Calculated properties

Task: estimate the HSE06 ΔSCF on r2SCAN+rVV10 geometries result for a C atom (bonded to 3 H and Al; C-Al 1.99 Å) of intact adsorbed AlMe3 on am-HfO2 with a surface F concentration of 6.7 at./nm² (surface coverage 0.84 nm⁻²) (remark: not checked against measurements; one small patch, and a learned potential made the glass; the surface is metastable, as it has a lower form).
Answer: C 1s binding energy shift relative to C bonded to 3 H and Al in gas-phase trimethylaluminum -0.69 eV

Task: estimate the PBEsol ΔSCF on r2SCAN+rVV10 geometries result for a C atom (bonded to H, 2 C and Sc; C-C 1.42 to 1.43 Å, C-Sc 2.44 Å) of intact adsorbed Sc(MeCp)3 on α-cristobalite SiO2(101) surface with 4.9 single silanol groups per nm² (surface coverage 0.61 nm⁻²) (remark: not checked against measurements; partly dissociated, with a bond stretched by over 18%).
Answer: core-level C 1s binding-energy shift (relative to C bonded to H, 2 C and Sc in gaseous Sc(MeCp)3, 1.41, 1.41 and 2.50 Å from its heavy neighbours) -1.03 eV

Q: What does HSE06 ΔSCF on r2SCAN+rVV10 geometries give for a C atom (bonded to 2 H, N and C; C-N 1.50 Å, C-C 1.52 Å) of intact adsorbed Zr(NEtMe)4 on pristine (0001) facet of β-phase Si3N4 (surface coverage 0.67 nm⁻²) (remark: not checked against measurements; the surface is metastable, as it has a lower form; partly dissociated, with a bond stretched by over 18%)?
A: The core-level C 1s binding-energy shift relative to C bonded to 2 H, N and C in gaseous Zr(NEtMe)4 is -0.15 eV.

Task: estimate the r2SCAN ΔSCF on r2SCAN+rVV10 geometries result for a C atom (in C7H9; bonded to H and 2 C, and to Ru of the surface; one of 4 alike) of the adsorbed product of the step Ru(EtCp)2 → Ru(EtCp)* + EtCp* on bare Ru(0001) (coverage 0.99 per nm²) (remark: not checked against measurements; the product may have lower forms).
Answer: core-level C 1s binding-energy shift (relative to C bonded to H, 2 C and Ru in gaseous Ru(EtCp)2, the lower in binding energy of 2 such, after adding the adsorbate-free surface's work function) -0.70 eV, initial-state part of the C 1s shift (relative to C bonded to H, 2 C and Ru in gaseous Ru(EtCp)2, the lower in binding energy of 2 such, after adding the adsorbate-free surface's work function) 1.59 eV and final-state (screening) part of the C 1s shift (relative to C bonded to H, 2 C and Ru in gaseous Ru(EtCp)2, the lower in binding energy of 2 such, after adding the adsorbate-free surface's work function) -2.29 eV

Task: estimate the HSE06 ΔSCF on r2SCAN+rVV10 geometries result for a C atom (bonded to 2 H, N and C; one of 2 alike) of intact adsorbed HNEt2 on clean α-Al2O3(0001) (surface coverage 0.73 nm⁻²) (remark: not checked against measurements).
Answer: core-level C 1s binding-energy shift (relative to C bonded to 2 H, N and C in gaseous HNEt2) 0.32 eV

Q: What does PBEsol ΔSCF on r2SCAN+rVV10 geometries give for a C atom (bonded to 2 N, and to Zr of the surface) of intact adsorbed 1,3-dimethylimidazol-2-ylidene on hydroxylated monoclinic ZrO2 (-111) facet with 4.5 μ-OH groups per nm² (surface coverage 0.75 nm⁻²) (remark: not checked against measurements; a bond of the surface opens)?
A: The core-level C 1s binding-energy shift relative to C bonded to 2 N in gaseous IMe is 0.30 eV.

Q: What does HSE06 ΔSCF on r2SCAN geometries give for Mg on Si's site next to Ti on Si's site in 4H-SiC [P63mc] (4H polytype, charge -2, on the Si site with 4 C at 1.88 to 1.89 Å, atom: C with 2 Si at 1.80 to 1.81 Å, 1 Ti at 1.91 Å and 1 Mg at 2.09 Å, 1.9 Å from the defect) (remark: such values missed their lab check)?
A: The C 1s binding energy shift with respect to the corresponding site in the pristine bulk is -2.20 eV and the C 1s core-level shift with respect to the site-averaged pristine bulk value is -2.23 eV.

Task: estimate the r2SCAN ΔSCF on r2SCAN+rVV10 geometries result for a C atom (bonded to H and C, and to Ti of the surface; one of 2 alike) of intact adsorbed C2H2 on bare TiN(100) surface (surface coverage 0.86 nm⁻²) (remark: not checked against measurements).
Answer: C 1s core-level shift relative to C bonded to H and C in gas-phase C2H2 (adsorbate-free surface's work function added) -6.29 eV, initial-state part of the C 1s shift (relative to C bonded to H and C in gaseous C2H2, after adding the adsorbate-free surface's work function) -2.22 eV and final-state (screening) part of the C 1s shift (relative to C bonded to H and C in gaseous C2H2, after adding the adsorbate-free surface's work function) -4.07 eV

Task: estimate the RPBE ΔSCF on r2SCAN+rVV10 geometries result for a C atom (in C12H27HfO3; bonded to 3 H and C; one of 9 alike) of reacted Hf(OtBu)4 (split into C12H27HfO3 (on O) and C4H9O (on Mo)) on half-monolayer (2×1) phase of O in triply coordinated sites on Mo(110) (surface coverage 0.55 nm⁻²) (remark: not checked against measurements; other products may be lower).
Answer: core-level C 1s binding-energy shift (relative to C bonded to 3 H and C in gaseous Hf(OtBu)4, after adding the adsorbate-free surface's work function) -0.40 eV

Task: estimate the PBEsol ΔSCF on r2SCAN+rVV10 geometries result for a C atom (bonded to 3 H and C; one of 3 alike) of intact adsorbed tBuOH on bare Ir(111) (coverage 0.98 per nm²) (remark: not checked against measurements).
Answer: core-level C 1s binding-energy shift (relative to C bonded to 3 H and C in gaseous tBuOH, after adding the adsorbate-free surface's work function) -0.66 eV